{"compound": "SiH4 adsorbate on the CoSi(100) slab with mixed Co–Si termination and a pre-existing Cl adlayer of 8.5 atoms/nm²", "system": "surface cell area 1.17 nm²", "method": "rev-vdW-DF2", "remark": "the surface itself rearranges", "Si-H bond length of the adsorbed species [angstrom]": 1.49}